{"formula": "platinum ditelluride", "sg": "P-3m1, no. 164", "case": "uniaxial strain ε = -1% along [11-20]", "xc": "r²SCAN+SOC", "DOS within ~0.2 eV of EF [states/eV per atom]": 0.384, "Fermi-surface average of vF [10⁵ m/s]": 4.829, "energy relative to the unstrained structure [meV per atom]": 0.818, "uniaxial stress σ (positive in tension) [GPa]": -1.028}
{"formula": "WMo₂B₆", "sg": "R-3m, no. 166", "xc": "r²SCAN+D3(BJ)-ATM+SOC", "DOS within ~0.4 eV of EF [states/eV per atom]": 0.372}
{"formula": "InAl₂AsBi₂", "sg": "P3m1, no. 156", "case": "fixed InAl₂AsSb₂ cell", "xc": "HSE06", "DOS within ~0.2 eV of EF [states/eV per atom]": 0.039}
{"formula": "L12 Pd₃V", "case": "uniaxial strain ε = +2.25% along [111]", "xc": "HISS", "remark": "not the ground state; doubtful", "magnetic moment [Bohr magnetons per atom]": 0.69}
{"formula": "GaK₂F₅", "sg": "P4/mmm, no. 123", "xc": "SG4", "remark": "doubtful", "mh* (harmonic average over directions) [m₀]": 4.201}
{"formula": "IrPSe", "sg": "P213", "xc": "LDA", "formation energy per atom [eV/atom]": -0.72}
{"formula": "NiY₂Ge", "sg": "Amm2, no. 38", "xc": "PBEsol+DMFT", "calculated band gap Eg [eV]": 0.00}
{"formula": "Ag₂SrBaGe₆", "sg": "Amm2, no. 38", "xc": "PET-OMAD-S (machine-learned potential)", "bulk modulus B0 [GPa]": 62}
{"formula": "Nb₃Ta₃CN₂", "sg": "P3m1, no. 156", "xc": "HSE12+SOC", "DOS within ~0.2 eV of EF [states/eV per atom]": 0.295}
{"formula": "C40 VSi2", "sg": "P6222", "case": "+2% biaxial strain in the (11-20) plane, other dimensions held", "xc": "HSE06", "remark": "without LO-TO splitting", "highest phonon wavenumber at q = 0 (without LO–TO splitting) [1/cm]": 417}
{"formula": "Pt₂PdAs₂", "sg": "R-3m, no. 166", "case": "fixed PdPt₂Sb₂ cell", "xc": "LDA", "DOS within ~0.2 eV of EF [states/eV per atom]": 0.455}
{"formula": "HfRu2Ge", "sg": "P4/mmm", "xc": "r²SCAN", "elastic stiffness constant C44 [GPa]": 103.7, "ν (Hill average)": 0.304, "isotropic aggregate VP [km/s]": 5.412, "polycrystalline transverse sound velocity [km/s]": 2.873, "Debye temperature derived from elastic moduli [K]": 387.6}
{"formula": "NaAgAl2S4", "sg": "I-4", "xc": "MACE-MPA-0+D3(BJ) (machine-learned potential)", "formation energy per atom [eV/atom]": -1.06}
{"formula": "Mg3ZnSi2O8", "sg": "P-3m1", "xc": "rigid-ion Morse (force field)", "lowest q = 0 optical phonon frequency ν_opt (minus sign if imaginary) [1/cm]": 102.8}
{"formula": "SnSiO4", "sg": "Pmmm", "xc": "MACE-MPA-0+D3(BJ) (machine-learned potential)", "cell volume per atom [Å^3/atom]": 10.3}
{"formula": "HfAg₂P₂", "sg": "P-3m1, no. 164", "xc": "PBEsol", "bulk modulus B0 [GPa]": 121}